Computed values

With r²SCAN+D3(BJ), we obtain for Sr3BaS4 (No. 123) a directional harmonic mean hole mass ⟨1/m_h*⟩⁻¹ of 0.574 m_0.

With rVV10, we obtain for a 2D slab of Ge3As2P (No. 12) (number of layers: 2) a directional harmonic mean hole mass ⟨1/m_h*⟩⁻¹ of 0.617 m_0.

Calculations on GaAlInP2As (No. 5) with GGA-PBEsol yield a directional harmonic mean hole mass ⟨1/m_h*⟩⁻¹ of 0.198 m_0, an arithmetic mean of the Voigt and Reuss shear moduli of 39.20 GPa, a Hill-averaged Young's modulus of 99.98 GPa, a maximum zone-centre vibrational frequency of the computational cell of 404.6 1/cm, an InAl2P2As–InGa2P2As mixing energy (Imm2 endmembers as reference) of 1.915 meV per atom and a Poisson's ratio (Voigt–Reuss–Hill average) of 0.275.

With LDA, we obtain for a 2D slab of InAt3 (No. 12) (number of layers: 2) (remark: doubtful) a directional harmonic mean hole mass ⟨1/m_h*⟩⁻¹ of 0.534 m_0.

Calculations on a 2D slab of Ga6Se5S (No. 8) (number of layers: 2) with r²SCAN+D3(BJ) (remark: doubtful) yield a directional harmonic mean hole mass ⟨1/m_h*⟩⁻¹ of 3.087 m_0.

With mBJ, we obtain for Al4CaBaO8 (No. 6) a directional harmonic mean hole mass ⟨1/m_h*⟩⁻¹ of 2.781 m_0 and an optical transition energy (median) of 13.68 eV.

With HSE12s, we obtain for CrFrSe2 (No. 160) a directional harmonic mean hole mass ⟨1/m_h*⟩⁻¹ of 0.507 m_0 and a largest local magnetic moment (spin contribution) of 3.318 Bohr magnetons.

With LDA, we obtain for a 2D slab of Cd2MgCl6 (No. 12) (number of layers: 2) a directional harmonic mean hole mass ⟨1/m_h*⟩⁻¹ of 2.735 m_0.

With rVV10, we obtain for MnAlSi (I4mm) (remark: doubtful) a directional harmonic mean hole mass ⟨1/m_h*⟩⁻¹ of 1.095 m_0.

With vdW-DF3-opt2, we obtain for CaSrNH (No. 74) (remark: doubtful) a directional harmonic mean hole mass ⟨1/m_h*⟩⁻¹ of 3.034 m_0.

With MS0, we obtain for MgGe2I6 (No. 12) a directional harmonic mean hole mass ⟨1/m_h*⟩⁻¹ of 0.921 m_0.

With r²SCAN, we obtain for Cd2ZnS2Te (Imm2) (remark: doubtful) a directional harmonic mean hole mass ⟨1/m_h*⟩⁻¹ of 0.298 m_0.